At the HSE level, a •N≡Si2Ga center near the Si3N4 interface with polar GaN surfaces (1.4 Å into the amorphous Si3N4 from interface 1, the Ga face, (0001), of GaN against Si3N4) (remark: one site in one model; shallow levels aren't counted; the carrier is trapped on other atoms nearby) shows a lowest-energy charge state with the Fermi level at the GaN valence band edge of 0.00 e and an equilibrium charge state with EF at the conduction band edge of GaN of -1 e. According to r²SCAN, interstitial H in the near-interface region of the Al2SiO5/GaN(0001) system (3.9 Å into the GaN from interface 1, the Ga face, (0001), of GaN against Al2SiO5, bonded to 1 N at charge +1, bonded to 3 Ga at charge -1) (remark: one site in one model; shallow levels aren't counted; its depth differs with its charge) has a lowest-energy charge state with the Fermi level at the GaN valence band edge of 1 e and an equilibrium charge state with EF at the conduction band edge of GaN of -1 e. At the r²SCAN level, N on O's site near the interface of Al2O3 on GaN(0001) (1.8 Å into the amorphous Al2O3 from interface 2, the N face, (000-1), of GaN against Al2O3, at a site bonded to 3 Al) (remark: one site in one model; shallow levels aren't counted; the defect moves or rebonds away from this site) shows a lowest-energy charge state with the Fermi level at the GaN valence band edge of 0.00 e and an equilibrium charge state with EF at the conduction band edge of GaN of -1 e. According to HSE, V_O defect in the interface region of SiO2 on GaN(1-100) (0.7 Å into the amorphous SiO2 from interface 1, at a site bonded to 1 Ga + 1 Si) (remark: one site in one model; shallow levels aren't counted) has a lowest-energy charge state with the Fermi level at the GaN valence band edge of 2 e and an equilibrium charge state with EF at the conduction band edge of GaN of 0.00 e. At the r²SCAN level, interstitial H in the near-interface region of the HfO2/GaN(0001) system (4.6 Å into the amorphous HfO2 from interface 2, the N face, (000-1), of GaN against HfO2, bonded to 1 O at charge +1, bonded to 3 Hf at charge -1) (remark: one site in one model; shallow levels aren't counted) shows a lowest-energy charge state with the Fermi level at the GaN valence band edge of 1 e and an equilibrium charge state with EF at the conduction band edge of GaN of -1 e.